{"formula": "Sr5ZrTi4O15", "sg": "R-3m", "xc": "r²SCAN", "m_h* (ab plane) [m₀]": 2.0, "hole mass parallel to the c-axis [m₀]": 2.3}
{"formula": "CaTi4(AsO4)6", "sg": "R-3", "xc": "r²SCAN", "m_h* (ab plane) [m₀]": 31, "hole mass parallel to the c-axis [m₀]": 15}
{"formula": "Cs3LaCl6", "sg": "C2/c", "xc": "r2SCAN+rVV10", "hole mass parallel to the c-axis [m₀]": 3.8}
{"formula": "VSe", "sg": "P6_3/mmc", "xc": "r²SCAN", "m_h* (ab plane) [m₀]": 2.3, "hole mass parallel to the c-axis [m₀]": 4.1}
{"formula": "Rb3Cu3P2", "sg": "R-3m", "xc": "r2SCAN+rVV10", "m_h* (ab plane) [m₀]": 1.8, "hole mass parallel to the c-axis [m₀]": 0.94}
{"formula": "Ba2SrO3", "sg": "Fddd", "xc": "r²SCAN", "effective hole mass parallel to b [m₀]": 0.38, "hole mass parallel to the c-axis [m₀]": 37, "m*_h,a [m₀]": 44}
{"formula": "CuMg14ZnO16", "sg": "P4/mmm", "xc": "r²SCAN", "m_h* (ab plane) [m₀]": 33, "hole mass parallel to the c-axis [m₀]": 2.1}
{"formula": "PtRuO4", "sg": "I4_1md", "xc": "r²SCAN", "m_h* (ab plane) [m₀]": 1.5, "hole mass parallel to the c-axis [m₀]": 1.4}
{"formula": "Ca3BCNCl2", "sg": "Pnma", "xc": "r²SCAN", "effective hole mass parallel to b [m₀]": 1.0, "hole mass parallel to the c-axis [m₀]": 3.9, "m*_h,a [m₀]": 12}
{"formula": "Na3BiCr2S6", "sg": "C2/m", "xc": "r²SCAN", "hole effective mass m_h* at 7° from the (100) normal [m₀]": 2.0, "hole effective mass at 7 degrees from the crystallographic c direction [m₀]": 3.9, "effective hole mass parallel to b [m₀]": 4.5}
{"formula": "C12H6Br2Cu2FeN8", "sg": "C2/c", "xc": "r2SCAN+rVV10", "hole effective mass at 14 degrees from the crystallographic c direction [m₀]": 1.6, "hole effective mass m_h* at 14° from the (100) normal [m₀]": 7.3, "effective hole mass parallel to b [m₀]": 15}
{"formula": "LuGaSe2", "sg": "R-3m", "xc": "r2SCAN+rVV10", "m_h* (ab plane) [m₀]": 0.26, "hole mass parallel to the c-axis [m₀]": 0.15}
{"formula": "RbNaTeCl6", "sg": "P312", "xc": "r2SCAN+rVV10", "m_h* (ab plane) [m₀]": 30, "hole mass parallel to the c-axis [m₀]": 8.7}
{"formula": "ZnFeIrO6", "sg": "P-31c", "xc": "r2SCAN+U", "m_h* (ab plane) [m₀]": 2.3, "hole mass parallel to the c-axis [m₀]": 3.1}
{"formula": "AgScSeS", "sg": "Cm", "xc": "r²SCAN", "effective hole mass parallel to b [m₀]": 0.20, "hole effective mass m_h* at 4° to the [101] axis [m₀]": 0.47, "hole effective mass m_h* at 4° to the [10−1] axis [m₀]": 1.2}
{"formula": "Li7AsN4", "sg": "P42/nmc", "xc": "r²SCAN", "m_h* (ab plane) [m₀]": 1.3, "hole mass parallel to the c-axis [m₀]": 5.0}